DFT results

When W4NbMoC6 (space group Cm) is calculated with SevenNet-l3i5 (machine-learned potential), the formation energy per atom is -0.19 eV per atom. We ran PET-OMAD-S (machine-learned potential) on a (110)-oriented surface of cubic BN (3.8 Å thin film) and found that its surface energy σ is 3.23 J m-2. We ran PBEsol on a (001)-oriented surface of CaC2 (space group I4/mmm) (12.7 Å thin film) and found that its VBM depth below vacuum is 5.99 eV. We ran HSE06@PBE on a two-dimensional structure of Mg2H2O3 (space group P-3m1) (layer count 1) and found that its calculated band gap is 4.25 eV. When V_Ge (q = 0) in NbTiSiGe (space group Cm) (32-atom supercell, referenced to the pure elements) is calculated with r2SCAN+SOC (remark: doubtful: it includes the strain energy of another functional's geometry), the formation energy E_f is 2.05 eV. When In3TiO6 (space group R3) is calculated with HSE06, the calculated band gap is 0.00 eV. We ran r2SCAN+D3(BJ)-ATM on a slab cut parallel to the (0001) plane of Gd2O3 (with a thickness of about 12 Å) and found that its maximum site-projected spin moment is 6.834 μ_B. We ran SevenNet-l3i5 (machine-learned potential) on BaGe3 (space group P6_3/mmc) and found that its mean atomic volume is 27.1 A^3/atom.